{"formula": "CuSe", "sg": "Pmmn", "case": "using the CuTe cell parameters", "xc": "HSE06+D3(BJ)", "min. optical phonon freq. at Γ (imag. as negative) [cm⁻¹]": 50.19}
{"formula": "La₆MoSe₁₂", "sg": "R3̄", "xc": "GGA-PBEsol", "min. optical phonon freq. at Γ (imag. as negative) [cm⁻¹]": -107.7}